| Crystal | System | Functional | Remark | Result |
|---|---|---|---|---|
| gas-phase reaction Ti(N(CH3)2)4 + Si(NH2)4 → Ti(NHSi(NH2)3)(N(CH3)2)3 + HN(CH3)2 | second reactant: a molecular model of an amino group; surface modeled: silicon nitride | ωB97X-D3(BJ) | the new group bends back onto the metal, which a surface may not allow | Ti-N bond length in the first product (bond formed by the reaction) 1.96 Å; Mayer bond order (MBO) of the newly formed Ti–N bond in the first product 0.89; Hirshfeld stockholder charge on the first product's titanium atom 0.49 e |
| second transition state in the aqueous cleavage of the Ti-N bond of Ti(OOH)(OH)2-NHTi(OH)3 (a cluster model of titanium nitride in peroxide) by HO2⁻ (keeping its O-O bond) | 3 further explicit waters, etchant at 1 mol/L, a path on which the metal first binds the new group; at this point: 2 H transfers | B3LYP-D4/C-PCM | - | Ti–N(leaving group) distance 2.133 Å; modulus of the imaginary frequency ω_i 338 cm-1 |
| the fourth transition state in the aqueous cleavage of the Ti-N bond of Ti(OH)3-NH2 (a cluster model of the oxidised surface of a nitride of Ti) by H2O2 (keeping its O-O bond) | 3 further explicit waters, etchant at 1 mol/L, a path on which the metal first binds the new group; at this point: Ti-N breaks | B3LYP-D4/C-PCM | - | Ti–N(leaving group) distance 3.065 Å; modulus of the imaginary frequency ω_i 180 cm-1 |
| protolysis reaction TiF4(g) + HN(CH3)2(g) → Ti(N(CH3)2)F3(g) + HF(g) | - | ωB97X-D3(BJ) | - | Ti-N bond length in the first product (bond formed by the reaction) 1.83 Å; Mayer bond order (MBO) of the newly formed Ti–N bond in the first product 1.12; Hirshfeld stockholder charge on the first product's titanium atom 0.70 e; length of the new hydrogen–fluorine bond in the second reaction product 0.93 Å; Mayer bond order of the new H-F bond in the second product 0.97 |
| gas-phase proton-transfer reaction TiBr4 + N2H4 → Ti(NH2NH)Br3 + HBr | - | ωB97X-D3(BJ) | - | Ti-N bond length in the first product (bond formed by the reaction) 1.83 Å; Mayer bond order (MBO) of the newly formed Ti–N bond in the first product 1.52; Hirshfeld stockholder charge on the first product's titanium atom 0.34 e; length of the new hydrogen–bromine bond in the second reaction product 1.42 Å; Mayer bond order of the new H-Br bond in the second product 0.99 |
| gaseous Ti(NH2)3⁺ | singlet, cation of: triamidotitanium | ωB97X-D3(BJ) | - | titanium–nitrogen distance (centre to ligand) 1.831 Å; θ_N-Ti-N 120 deg |
| first intermediate in the aqueous cleavage of the Ti-N bond of Ti(OH)3-NHTi(OH)3 (a cluster model of the oxidised surface of a nitride of Ti) by HF2⁻ with NH4⁺ | 3 further explicit waters, etchant at 1 mol/L, its parts already together, a path on which the metal first binds the new group; at this point: with the bond whole and a new group other than water on the metal | B3LYP-D4/C-PCM | - | Ti–N(leaving group) distance 2.216 Å; new Ti–F bond length 1.846 Å; angle subtended at the central atom by the added group and the leaving group 88 deg |
| third transition state in the aqueous cleavage of the Ti-N bond of Ti(OH)3-NH2 (a cluster model of the oxidised surface of a nitride of Ti) by HF2⁻ | 3 further explicit waters, etchant at 1 mol/L, a path on which the metal first binds the new group; at this point: Ti-N breaks | B3LYP-D4/C-PCM | - | Ti–N(leaving group) distance 3.104 Å; modulus of the imaginary frequency ω_i 98 cm-1 |